Calculated properties

Cu2SiS3 (Imm2, No. 44) by DFT (r2SCAN) => electron effective mass 0.44 m_e
C14H26NiO6 (P-1, No. 2) by r²SCAN+rVV10 => electron effective mass 21.00 m_e
Ag2TcI6 (R-3, No. 148) by r²SCAN+rVV10 => electron effective mass 2.00 m_e
zincospiroffite (Zn2Te3O8) by DFT (r2SCAN) => electron effective mass 1.60 m_e
Cs3Hg2CdCl9 (P-3m1, No. 164) by r²SCAN+rVV10 => electron effective mass 0.20 m_e
Ca3SbP (R3c, No. 161) by r²SCAN+rVV10 => electron effective mass 1.40 m_e
LiRaP (Pnma, No. 62) by r²SCAN+rVV10 => electron effective mass 0.50 m_e
ordered KNa0.5Li0.5Te (Ibam, No. 72) by r²SCAN+rVV10 => electron effective mass 0.26 m_e
GdSb5O12 (R-3m) by DFT (r2SCAN) => electron effective mass 15.00 m_e
Rb3Ac2BiSe6 (C2/m, No. 12) by r²SCAN+rVV10 => electron effective mass 0.94 m_e
BaYAgTe3 (Cmcm, No. 63) by r²SCAN+rVV10 => electron effective mass 0.59 m_e
K2CdTe2 (Ibam, No. 72) by r²SCAN+rVV10 => electron effective mass 0.69 m_e
Rb4Te2S5 (Cm, No. 8) by r²SCAN+rVV10 => electron effective mass 0.81 m_e
Na3Sc2IrO6 (C2/m, No. 12) by DFT (r2SCAN) => electron effective mass 3.00 m_e
C12H12CoN10O2 (Aea2, No. 41) by r²SCAN+rVV10 => electron effective mass 8.30 m_e
ScNbCo2Sb2 (Pmn21, No. 31) by DFT (r2SCAN) => electron effective mass 1.60 m_e
K2Tl2ZnF6 (C2/m, No. 12) by DFT (r2SCAN) => electron effective mass 0.92 m_e
Pr2H2SeS (P-3m1, No. 164) by DFT (r2SCAN) => electron effective mass 0.39 m_e
Sr2La3NpN6 (C2/m, No. 12) by DFT (r2SCAN) => electron effective mass 0.65 m_e
AcMoO4 (I41/a, No. 88) by r²SCAN+U => electron effective mass 5.00 m_e
beta-La2WO6 (P212121, No. 19) by DFT (r2SCAN) => electron effective mass 12.00 m_e
BePuF5 (C2/c, No. 15) by DFT (r2SCAN) => electron effective mass 41.00 m_e
Tl3Mg2SnF9 (P-3m1) by DFT (r2SCAN) => electron effective mass 1.00 m_e
stannite CuZn2InS4 by DFT (r2SCAN) => electron effective mass 0.18 m_e
Cs2BaPu3O12 (P-1) by DFT (r2SCAN) => electron effective mass 7.00 m_e
Sn3Se2S2 (C2/m, No. 12) by r²SCAN+rVV10 => electron effective mass 0.40 m_e
Li2AmBr6 (P-31m, No. 162) by r²SCAN+rVV10 => electron effective mass 6.00 m_e
Cs3Rb2AuBi2 (R-3m, No. 166) by r²SCAN+rVV10 => electron effective mass 0.19 m_e
BaIn2Sb4 (Pnma, No. 62) by r²SCAN+rVV10 => electron effective mass 0.22 m_e
Sm3FeAlS7 (P63, No. 173) by DFT (r2SCAN) => electron effective mass 5.50 m_e
Ca2TiSnSi2O10 (P-1, No. 2) by DFT (r2SCAN) => electron effective mass 5.30 m_e
Cs5FeO4 (P21/c, No. 14) by r²SCAN+U+rVV10 => electron effective mass 0.48 m_e